Calculated properties

r²SCAN run on AlB2N2P (Imm2), (100) surface, 5.3 Å film finished: electron affinity = 3.90 eV
r²SCAN+rVV10 run on alpha-quartz GeO2, (0001) slab, 9.6 Å thin film finished: electron affinity = 4.90 eV